DFT results

Os (0001) on ZnO (10−10)
functional: r2SCAN+rVV10
metal–substrate distance: 2.20 angstrom

YCu<sub>2</sub>/diamond (110) stack
functional: r2SCAN with HSE06 band edges
remark: this method failed its lab check
n-type barrier height: 4.08 eV
p-type barrier height: 1.22 eV

Cd (0001) on HfSi<sub>2</sub> (101)
functional: r2SCAN+rVV10
W<sub>sep</sub>: 1.31 J/m²
W<sub>ad</sub> (capped at 2γ_metal): 0.92 J/m²
contact angle: 0 deg
metal–substrate distance: 2.21 angstrom

largely disordered IrPb/amorphous Al<sub>2</sub>O<sub>3</sub> interface, interfacial oxygen 7 nm⁻²
functional: DFT-r2SCAN
remark: a learned potential made the glass; this method failed its lab check
gate electrode EWF: 5.204 eV

amorphous Mg<sub>0.6</sub>Hf<sub>0.4</sub>O<sub>1.4</sub> on top of 4H-SiC
functional: r2SCAN with hybrid band edges
remark: a learned potential made the glass
hole barrier height: 2.616 eV

CdZnTe<sub>2</sub> (001) [P-4m2] [zincblende (100)]/ZnSe<sub>2</sub> (100) [Pa-3]
functional: r2SCAN+rVV10
W<sub>sep</sub>: 0.50 J/m²
minimum interfacial distance: 2.56 angstrom
interfacial dipole shift: 0.07 eV

RaF<sub>2</sub> (110) [Fm-3m]/BeSe (110) [F-43m]
functional: r2SCAN+rVV10
W<sub>sep</sub>: 0.18 J/m²
minimum interfacial distance: 3.31 angstrom
interfacial dipole shift: -0.19 eV

BN (110) [F-43m]/K<sub>2</sub>Se<sub>3</sub> (010) [Cmc2<sub>1</sub>]
functional: r2SCAN+rVV10
W<sub>sep</sub>: 0.54 J/m²
minimum interfacial distance: 2.33 angstrom
interfacial dipole shift: 1.05 eV

ZnTe (110) [F-43m]/InAs (110) [F-43m], coincidence cell 2
functional: r2SCAN+rVV10
W<sub>sep</sub>: 0.45 J/m²
minimum distance across the interface: 2.44 angstrom
potential step due to the interface dipole: 0.05 eV

VZn<sub>3</sub>/H-terminated diamond (110) stack
functional: DFT-r2SCAN
specific interface energy γ<sub>i</sub>: 0.64 J/m²

α-FeSi<sub>2</sub>/Si (001) stack, with Zr segregated at the interface
functional: DFT-r2SCAN
specific interface energy γ<sub>i</sub>: 0.76 J/m²

interface of LaScO3 with BaGe0.25Hf0.75O3 on a (001) BaGe0.25Hf0.75O3 substrate
functional: a dielectric-dependent hybrid+SOC
VBM of LaScO3 relative to BaGe0.25Hf0.75O3: 0.308 eV
calculated band gap of LaScO<sub>3</sub>: 6.085 eV
calculated band gap of BaGe0.25Hf0.75O3: 5.848 eV